First-principles data

* trigonal CrNb$_3$Ti$_2$N$_6$ in P3m1, under uniaxial strain of -1% in the [11$\bar{2}$0] direction: DFT (PBEsol) density of electronic states g(E) within roughly 0.4 eV on either side of the Fermi level 0.429 states/eV per atom, spin polarization P close to the Fermi level 0.22 %, highest spin moment of any atom 2.177 μB, E$_{strain}$ 1.270 meV atom⁻¹, tension-positive uniaxial stress -3.960 GPa
* orthorhombic IrRu$_2$NbO$_8$ in Cmm2, under uniaxial strain of +2% in the [001] direction: DFT (PBE) density of electronic states g(E) within roughly 0.4 eV on either side of the Fermi level 0.465 states/eV per atom
* trigonal V$_5$PbGe$_6$ in P3m1, constrained to the PbSi$_5$Ge$_6$ lattice: DFT (PBEsol) density of electronic states g(E) within roughly 0.4 eV on either side of the Fermi level 0.867 states/eV per atom, spin polarization P close to the Fermi level 10.13 %, highest spin moment of any atom 0.499 μB
* PbSi7C4Ge4 in P3m1, at 2.5 GPa: LAK density of electronic states g(E) within roughly 0.4 eV on either side of the Fermi level 0.230 states/eV per atom
* trigonal Mo$_4$ZrRuN$_6$ in P3m1, uniaxially strained by +2% along [1$\bar{1}$00], zero transverse strain: DFT (PBEsol) density of electronic states g(E) within roughly 0.4 eV on either side of the Fermi level 0.559 states/eV per atom
* orthorhombic WNb$_2$Hf$_3$N$_6$ in Cmmm: revPBE density of electronic states g(E) within roughly 0.4 eV on either side of the Fermi level 0.436 states/eV per atom
* orthorhombic NbW$_3$GeSi$_7$ in Imm2: DFT (PBEsol) density of electronic states g(E) within roughly 0.4 eV on either side of the Fermi level 0.240 states/eV per atom
* orthorhombic W$_2$GeSiO$_8$ in Pmmm: r2SCAN meta-GGA density of electronic states g(E) within roughly 0.4 eV on either side of the Fermi level 0.306 states/eV per atom
* ZrMoO4 in P21, +3% uniaxial strain along [001]: DFT (PBE) density of electronic states g(E) within roughly 0.4 eV on either side of the Fermi level 0.371 states/eV per atom
* hexagonal WZrO$_2$ in P$\bar{6}$, at a pressure of 8 GPa: revTPSS density of electronic states g(E) within roughly 0.4 eV on either side of the Fermi level 0.540 states/eV per atom
* triclinic Mo$_3$W in P$\bar{1}$: TPSS density of electronic states g(E) within roughly 0.4 eV on either side of the Fermi level 0.598 states/eV per atom
* Sn2GeSi3Sb8 in Pm: DFT (PBE) density of electronic states g(E) within roughly 0.4 eV on either side of the Fermi level 0.293 states/eV per atom